{"formula": "Ta4CN3(11-20) surface", "sg": "P-6m2", "xc": "r2SCAN", "WF [eV]": 4.51}
{"formula": "palladium indium boride Pd8InB", "sg": "P-31m", "case": "(11-20) facet", "xc": "r2SCAN", "WF [eV]": 4.80}